First-principles data

Crystal  System  Theory  Remark  ⁷¹Ga QCC (C_Q) [MHz]  η_Q
amorphous InGaZnO4 (a-InGaZnO4)  Ga atom (bonded to 4 O; 3.35 Å from the defect) at an O vacancy holding two H (charge +2; as one H on metal and a hydroxyl; the missing O was bonded to 3 In and 1 Ga; nearest metals In at 2.1 Å, In at 2.2 Å, Ga at 2.3 Å, In at 2.4 Å and Ga at 3.4 Å)  DFT-r2SCAN  such values missed their lab check; a learned potential made the glass; the sign means little, as η is near 1  13.7  0.92